the aqueous cleavage of the Si-O bond of Si(OH)2F-OSi(OH)3 (a cluster model of SiO2) by water (helped by F⁻) (3 further explicit waters, etchant at 1 mol/L, associative path) was studied in ωB97M-V/SMD//B3LYP-D4 (remark: this method missed its lab check), where its electronic energy of the reactant complex relative to the separated reactants equals -90.4 kJ/mol, its electronic energy of the first transition state relative to the separated reactants (Si-O forms) equals -70.2 kJ/mol, its electronic energy of the first intermediate relative to the separated reactants (adduct) equals -74.7 kJ/mol, its electronic energy of the second transition state relative to the separated reactants (H transfer) equals -54.6 kJ/mol, its electronic energy of the second intermediate relative to the separated reactants (adduct) equals -58.3 kJ/mol and its electronic energy of the third transition state relative to the separated reactants (Si-O breaks and H transfer) equals -42.0 kJ/mol.

the aqueous cleavage of the Ge-O bond of GeH(GeH3)2-OH (a cluster model of germanium) by HF2⁻ (3 further explicit waters, etchant at 1 mol/L, associative path) was studied in ωB97M-V/SMD//B3LYP-D4 (remark: this method missed its lab check), where its electronic energy of the reactant complex relative to the separated reactants equals -36.2 kJ/mol, its electronic energy of the first transition state relative to the separated reactants (Ge-F forms and 2 H transfers) equals -3.8 kJ/mol, its electronic energy of the first intermediate relative to the separated reactants (adduct) equals -17.6 kJ/mol, its electronic energy of the second transition state relative to the separated reactants (2 H transfers) equals -2.7 kJ/mol, its electronic energy of the second intermediate relative to the separated reactants (adduct) equals -42.9 kJ/mol and its electronic energy of the product complex relative to the separated reactants equals -55.1 kJ/mol.

Within ωB97M-V/SMD//B3LYP-D4, F⁻ attack on a GeH(GeH3)(SiH3)-SiH3 cluster representing SiGe with Ge–Si bond rupture in aqueous medium (microsolvated by 3 additional H2O, c(etchant) = 1 mol/L, direct path without an adduct) (remark: this method missed its lab check) is found to have an electronic energy of the reactant complex relative to the separated reactants of -24.4 kJ/mol, an electronic energy of the first intermediate relative to the separated reactants (with the bond broken and a new group on the center) of 108.0 kJ/mol, an electronic energy of the second intermediate relative to the separated reactants (with the bond broken and a new group on the center) of 105.8 kJ/mol, an electronic energy of the third transition state relative to the separated reactants (H transfer) of 124.4 kJ/mol and an electronic energy of the product complex relative to the separated reactants of 7.8 kJ/mol.

the aqueous cleavage of the Si-O bond of SiF-O at a corner of the cube Si8O12, whose other corners bear H (a cluster model of SiO2) by H3PO4 (3 further explicit waters, etchant at 1 mol/L, associative path) was studied in ωB97M-V/SMD//B3LYP-D4 (remark: this method missed its lab check), where its electronic energy of the reactant complex relative to the separated reactants equals -32.9 kJ/mol, its electronic energy of the first transition state relative to the separated reactants (Si-O forms) equals -13.7 kJ/mol, its electronic energy of the intermediate relative to the separated reactants (adduct) equals -53.4 kJ/mol, its electronic energy of the second transition state relative to the separated reactants (Si-O breaks and H transfer) equals 11.0 kJ/mol and its electronic energy of the product complex relative to the separated reactants equals -38.1 kJ/mol.

Within ωB97M-V/SMD//B3LYP-D4, the aqueous cleavage of the Si-Si bond of SiH2(OH)-SiH2CH3 (a cluster model of carbon-doped silicon) by HF2⁻ (3 further explicit waters, etchant at 1 mol/L, associative path) (remark: this method missed its lab check) is found to have an electronic energy of the reactant complex relative to the separated reactants of -36.2 kJ/mol, an electronic energy of the first transition state relative to the separated reactants (Si-F forms) of -6.3 kJ/mol, an electronic energy of the intermediate relative to the separated reactants (adduct) of -25.9 kJ/mol, an electronic energy of the second transition state relative to the separated reactants (Si-Si breaks and 2 H transfers) of 27.7 kJ/mol and an electronic energy of the product complex relative to the separated reactants of -177.5 kJ/mol.

Within ωB97M-V/SMD//B3LYP-D4, the oxidative attack of Cl2 on the Si–Si bond of SiH(SiH3)2–SiH3 (a cluster representing silicon) in water (+3 explicit H2O, 1 M etchant, 1-step oxidation) (remark: this method missed its lab check) is found to have an electronic energy of the reactant complex relative to the separated reactants of -25.7 kJ/mol, an electronic energy of the transition state relative to the separated reactants (Si-Cl forms, Si-O forms, Si-Si breaks, Cl-Cl breaks and H transfer) of 45.2 kJ/mol and an electronic energy of the product complex relative to the separated reactants of -423.9 kJ/mol.

the aqueous-phase oxidation of Si(GeH3)3-GeH3 (a cluster representing SiGe) at the Si-Ge bond by the HO2⁻ ion (explicit solvation by 3 extra waters, 1 molar etchant, oxidation in more than one elementary step) was studied in ωB97M-V/SMD//B3LYP-D4 (remark: this method missed its lab check), where its electronic energy of the reactant complex relative to the separated reactants equals -29.1 kJ/mol, its electronic energy of the first transition state relative to the separated reactants (Si-O forms) equals -21.2 kJ/mol, its electronic energy of the intermediate relative to the separated reactants (adduct) equals -34.6 kJ/mol, its electronic energy of the second transition state relative to the separated reactants (Ge-O forms, Si-Ge breaks and O-O breaks) equals 21.8 kJ/mol and its electronic energy of the product complex relative to the separated reactants equals -458.9 kJ/mol.

the aqueous cleavage of the Si-O bond of Si(CH2Cl)(OH)2-OSiH3 (a cluster model of a low-k film or a silane's monolayer) by HF2⁻ (associative pathway, 3 additional explicit waters, etchant concentration 1 mol/L) was studied in ωB97M-V/SMD//B3LYP-D4 (remark: this method missed its lab check), where its electronic energy of the reactant complex relative to the separated reactants equals -50.8 kJ/mol, its electronic energy of the first transition state relative to the separated reactants (Si-F forms and H transfer) equals -16.9 kJ/mol, its electronic energy of the intermediate relative to the separated reactants (adduct) equals -41.7 kJ/mol, its electronic energy of the second transition state relative to the separated reactants (Si-O breaks and H transfer) equals -25.5 kJ/mol and its electronic energy of the product complex relative to the separated reactants equals -53.1 kJ/mol.